Calculations on As5 B1 Ga4 in R3m with r2SCAN+D4 yield an enthalpy of formation of -0.25 eV atom⁻¹.
With revTPSS, we obtain for S2 Sc1 Tl1 in P63/mmc (remark: doubtful: it includes the strain energy of another functional's geometry) an enthalpy of formation of -1.43 eV atom⁻¹.